Simulation summary

Q: What does CCSD(T)//ωB97X-D3(BJ) give for gaseous ReS (name: rhenium monosulfide) (remark: not checked against measurements; a ground state's spin is unsure)?
A: The vertical ionization energy is 7.98 eV and the adiabatic ionization energy is 7.94 eV.

Q: What does CCSD(T)//ωB97X-D3(BJ) give for gaseous RuOF3 (name: trifluorooxoruthenium) (remark: not checked against measurements; a large triples correction)?
A: The vertical ionization energy is 11.17 eV.

Task: estimate the PBE0-D3(BJ)//ωB97X-D3(BJ) result for gaseous MoOCl(OH) (name: chloro(hydroxo)oxomolybdenum) (remark: not checked against measurements).
Answer: vertical ionization energy 9.00 eV, adiabatic ionization energy 8.63 eV, vertical electron affinity 1.31 eV, adiabatic electron affinity 1.51 eV and anion vertical detachment energy 1.67 eV

Task: estimate the r²SCAN-D4//ωB97X-D3(BJ) result for gaseous ZrCl(OH)2 (name: chlorodihydroxozirconium) (remark: not checked against measurements).
Answer: vertical ionization energy 7.07 eV, adiabatic ionization energy 6.84 eV, vertical electron affinity 0.32 eV, adiabatic electron affinity 0.50 eV and anion vertical detachment energy 0.92 eV

Task: estimate the B2GP-PLYP-D3(BJ)//ωB97X-D3(BJ) result for gaseous PhNO2 (name: nitrobenzene).
Answer: vertical ionization energy 10.07 eV, adiabatic ionization energy 9.84 eV and adiabatic electron affinity 0.89 eV

Q: What does ωB97M-V//ωB97X-D3(BJ) give for gaseous InH2Cl (name: chlorodihydridoindium) (remark: not checked against measurements)?
A: The vertical ionization energy is 10.73 eV, the adiabatic ionization energy is 10.23 eV, the vertical electron affinity is 0.38 eV, the adiabatic electron affinity is 1.04 eV and the anion vertical detachment energy is 1.94 eV.

Task: estimate the ωB97M-V//ωB97X-D3(BJ) result for gaseous TiCl3(OEt) (name: trichloro(ethoxo)titanium) (remark: not checked against measurements).
Answer: vertical ionization energy 11.16 eV, vertical electron affinity 1.65 eV, adiabatic electron affinity 2.41 eV and anion vertical detachment energy 3.00 eV

Q: What does CCSD(T)//ωB97X-D3(BJ) give for gaseous SiMe(OH) (name: hydroxo(methyl)silicon) (remark: not checked against measurements)?
A: The vertical ionization energy is 8.64 eV and the adiabatic ionization energy is 8.24 eV.

Task: estimate the CCSD(T)//ωB97X-D3(BJ) result for gaseous Mg(allyl) (name: (allyl)magnesium) (remark: not checked against measurements).
Answer: vertical ionization energy 6.85 eV, adiabatic ionization energy 6.63 eV, vertical electron affinity 0.93 eV, adiabatic electron affinity 1.05 eV and anion vertical detachment energy 1.68 eV

Q: What does ωB97M-V//ωB97X-D3(BJ) give for gaseous GeFI (name: fluoroiodogermylene)?
A: The vertical ionization energy is 9.70 eV.

Q: What does CCSD(T)//ωB97X-D3(BJ) give for gaseous SiHClI2 (name: chlorodiiodosilane)?
A: The vertical ionization energy is 9.68 eV.

Q: What does B2GP-PLYP-D3(BJ)//ωB97X-D3(BJ) give for gaseous AsH2(vinyl) (name: vinylarsine) (remark: not checked against measurements)?
A: The vertical ionization energy is 9.69 eV and the adiabatic ionization energy is 8.76 eV.

Task: estimate the PBE0-D3(BJ)//ωB97X-D3(BJ) result for gaseous ZrFCl (name: chlorofluorozirconium) (remark: not a one-electron transition, so may not be a spectrum's first strong band).
Answer: vertical ionization energy 7.44 eV

Task: estimate the B2GP-PLYP-D3(BJ)//ωB97X-D3(BJ) result for gaseous SiHI (name: iodosilylene).
Answer: vertical ionization energy 8.88 eV and adiabatic ionization energy 8.64 eV

Task: estimate the PBE0-D3(BJ)//ωB97X-D3(BJ) result for gaseous LaH2(OH) (name: dihydrido(hydroxo)lanthanum) (remark: not checked against measurements).
Answer: vertical ionization energy 8.36 eV, adiabatic ionization energy (the cation is rearranged) 6.11 eV, vertical electron affinity 0.63 eV, adiabatic electron affinity 0.68 eV and anion vertical detachment energy 0.78 eV

Q: What does CCSD(T)//ωB97X-D3(BJ) give for gaseous B(vinyl) (name: vinylboron) (remark: not checked against measurements)?
A: The vertical ionization energy is 8.73 eV, the adiabatic ionization energy is 8.63 eV, the vertical electron affinity is 0.17 eV, the adiabatic electron affinity is 0.53 eV and the anion vertical detachment energy is 0.68 eV.

Q: What does r²SCAN-D4//ωB97X-D3(BJ) give for gaseous Rh(OAc) (name: (acetato)rhodium) (remark: not checked against measurements)?
A: The vertical ionization energy is 8.19 eV, the adiabatic ionization energy is 7.71 eV and the vertical electron affinity is 0.99 eV.

Task: estimate the CCSD(T)//ωB97X-D3(BJ) result for gaseous Zn(iPr) (name: isopropylzinc) (remark: not checked against measurements).
Answer: vertical ionization energy 6.86 eV, adiabatic ionization energy 6.75 eV, vertical electron affinity 0.77 eV, adiabatic electron affinity 0.84 eV and anion vertical detachment energy 0.90 eV

Q: What does PBE0-D3(BJ)//ωB97X-D3(BJ) give for gaseous Zn(OSiMe3)2 (name: bis(trimethylsiloxo)zinc) (remark: not checked against measurements)?
A: The vertical ionization energy is 9.07 eV, the adiabatic ionization energy is 8.82 eV, the adiabatic electron affinity is 0.74 eV and the anion vertical detachment energy is 2.29 eV.

Task: estimate the B2GP-PLYP-D3(BJ)//ωB97X-D3(BJ) result for gaseous InMe(NiPr2) (name: (diisopropylamido)(methyl)indium) (remark: not checked against measurements).
Answer: vertical ionization energy 6.68 eV, adiabatic ionization energy 5.49 eV, vertical electron affinity 0.97 eV, adiabatic electron affinity 1.57 eV and anion vertical detachment energy 1.82 eV

Q: What does CCSD(T)//ωB97X-D3(BJ) give for gaseous PH2 (name: phosphorus dihydride) (remark: not checked against measurements)?
A: The vertical ionization energy is 9.79 eV, the adiabatic ionization energy is 9.79 eV, the vertical electron affinity is 1.20 eV, the adiabatic electron affinity is 1.21 eV and the anion vertical detachment energy is 1.20 eV.

Q: What does PBE0-D3(BJ)//ωB97X-D3(BJ) give for gaseous AsHI (name: hydridoiodoarsenic) (remark: not checked against measurements)?
A: The vertical ionization energy is 8.56 eV, the adiabatic ionization energy is 8.53 eV and the adiabatic electron affinity is 1.64 eV.

Task: estimate the PBE0-D3(BJ)//ωB97X-D3(BJ) result for gaseous AlCl2(OH) (name: dichloro(hydroxo)aluminium) (remark: not checked against measurements).
Answer: vertical ionization energy 11.48 eV, adiabatic ionization energy 11.01 eV, adiabatic electron affinity 1.01 eV and anion vertical detachment energy 2.30 eV

Task: estimate the r²SCAN-D4//ωB97X-D3(BJ) result for gaseous HfH2F (name: fluorodihydridohafnium) (remark: not checked against measurements; a structure keeps a stray imaginary mode).
Answer: vertical ionization energy 8.15 eV, adiabatic ionization energy 7.51 eV, vertical electron affinity 0.52 eV and adiabatic electron affinity 0.61 eV

Q: What does PBE0-D3(BJ)//ωB97X-D3(BJ) give for gaseous Mo(CO)4(PF3) (name: tetracarbonyl(trifluorophosphine)molybdenum) (remark: not checked against measurements)?
A: The vertical ionization energy is 8.64 eV, the adiabatic ionization energy is 8.32 eV, the vertical electron affinity is 1.90 eV, the adiabatic electron affinity is 2.16 eV and the anion vertical detachment energy is 2.46 eV.

Q: What does B2GP-PLYP-D3(BJ)//ωB97X-D3(BJ) give for gaseous TiF2(NMe2) (name: (dimethylamido)difluorotitanium) (remark: not checked against measurements)?
A: The vertical ionization energy is 7.46 eV, the adiabatic ionization energy is 7.32 eV and the vertical electron affinity is 0.32 eV.

Q: What does r²SCAN-D4//ωB97X-D3(BJ) give for gaseous GeF(NH2) (name: amidofluorogermanium) (remark: not checked against measurements)?
A: The vertical ionization energy is 10.21 eV, the adiabatic ionization energy is 9.58 eV, the adiabatic electron affinity is 0.22 eV and the anion vertical detachment energy is 0.96 eV.

Q: What does r²SCAN-D4//ωB97X-D3(BJ) give for gaseous BrF3 (name: bromine trifluoride) (remark: not checked against measurements)?
A: The vertical ionization energy is 11.76 eV, the adiabatic ionization energy is 11.71 eV, the vertical electron affinity is 1.47 eV, the adiabatic electron affinity is 3.45 eV and the anion vertical detachment energy is 4.66 eV.

Q: What does B2GP-PLYP-D3(BJ)//ωB97X-D3(BJ) give for gaseous CF3NO (name: trifluoronitrosomethane)?
A: The vertical ionization energy is 10.95 eV, the adiabatic ionization energy is 9.85 eV and the adiabatic electron affinity is 1.80 eV.

Q: What does ωB97M-V//ωB97X-D3(BJ) give for gaseous CF3CH2CHF2 (name: 1,1,1,3,3-pentafluoropropane) (remark: unsure, as CCSD(T) disagrees)?
A: The vertical ionization energy is 12.94 eV.

Q: What does r²SCAN-D4//ωB97X-D3(BJ) give for gaseous SiMe(NH2)3 (name: triamino(methyl)silane) (remark: not checked against measurements)?
A: The vertical ionization energy is 8.48 eV and the adiabatic ionization energy is 8.05 eV.

Q: What does ωB97M-V//ωB97X-D3(BJ) give for gaseous V(NMe2)3 (name: tris(dimethylamido)vanadium) (remark: not checked against measurements)?
A: The vertical ionization energy is 6.67 eV, the adiabatic ionization energy is 6.05 eV, the adiabatic electron affinity is 0.65 eV and the anion vertical detachment energy is 1.20 eV.